Computed values

compound & case & theory & remark & most stable charge state from the VBM to the CBM of 4H-SiC [e] \\
\hline
an O vacancy near the interface of SiO2 on 4H-SiC(1-100) & 1.3 Å into the amorphous SiO2 from interface 1, at a site bonded to 2 Si & r²SCAN & one site in one model; shallow levels aren't counted & 0.00 \\